Li₂Ti₆O₁₃ [C2/m], niobium at the titanium position, site 4i at 0.12 0 0.09, in the growth that favours it most by r2SCAN with HSE06 band edges (remark: further charges may be stable) => E_form (E_F at midgap) -1.37 eV